Cr3PtAu4 in Cmmm
functional: r2SCAN
remark: not the ground state
E_form: 0.0 eV per atom

CsIBr in Cm
functional: PBEsol
remark: doubtful
directional harmonic mean hole mass ⟨1/mh*⟩⁻¹: 0.555 m0

(110)-oriented Pd5Sn surface in C2/m, monoclinic, 10.8 Å slab
functional: r2SCAN
surface formation energy: 1.6 J/m2

Y3BiO7 in P-1, triclinic, Hf on the Bi site (site 2 of 2), substitution level 1/4
functional: mTASK
total magnetic moment per cell: 1 Bohr magnetons
highest spin moment of any atom: 0.439 Bohr magnetons

(110)-oriented NaPbIrH6 surface in F-43m, cubic, 5.2 Å slab
functional: optB88-vdW
calculated min. direct gap: 2.251 eV

ZrPtGa in P-62c, hexagonal, Sc on the Zr site, substitution level 1/12
functional: r2SCAN
a-axis lattice constant: 7.164 angstrom
c: 7.097 angstrom
doped-site bond distance d_avg, averaged over the 15 nearest neighbours: 3.114 angstrom
change in average atomic volume: -0.121 %

(010)-oriented NbMo4 surface in Fmmm, orthorhombic, 6.7 Å slab
functional: PBEsol
DOS near EF (about ±0.2 eV): 0.969 states/eV per atom

(100)-oriented RbAgInCl6 surface in C2, monoclinic, 10.4 Å slab
functional: r2SCAN
DOS near EF (about ±0.2 eV): 0.528 states/eV per atom

YNi4As2 in P42/mnm, tetragonal
functional: r2SCAN+rVV10
DOS near EF (about ±0.4 eV): 0.733 states/eV per atom

MoCu2Al6 in P-3m1, Fe substituting for Mo, 1 in 4
functional: LDA
remark: doubtful: it includes the strain energy of another functional's geometry
substitutional energy: -0.5 eV

Sb4Te3 in R-3m, Cr substituting for Sb (3-fold site), 1 in 16
functional: r2SCAN+rVV10
calculated energy gap between occupied and unoccupied states: 0.000 eV

La2PdCu3Al4 in P-4m2, tetragonal, neutral La-on-Cu antisite (4-fold site), 40-atom supercell, referenced to the pure elements
functional: HSE06
remark: doubtful: it includes the strain energy of another functional's geometry
formation energy: 1.3 eV

Ga3N2P in Cm
functional: HSE06
calculated width of the largest electronic gap close to EF: 1.099 eV
calculated energy gap between occupied and unoccupied states: 1.099 eV

HfZr3Fe4Cu2 in P1, triclinic
functional: HSE06
DOS near EF (about ±0.4 eV): 0.524 states/eV per atom

Sr2Pd in I4/mmm, tetragonal, Au on the Pd site, substitution level 1/9
functional: r2SCAN
a-axis lattice constant: 3.800 angstrom
c: 14.46 angstrom
doped-site bond distance d_avg, averaged over the 8 nearest neighbours: 3.262 angstrom
change in average atomic volume: 0.408 %

(001)-oriented Rh2Pt5 surface in C2/m, monoclinic, 12.2 Å slab
functional: r2SCAN
average nearest-neighbor distance: 2.680 angstrom
distance between the top and bottom atomic planes of the slab: 10.97 angstrom
smallest interatomic separation: 2.642 angstrom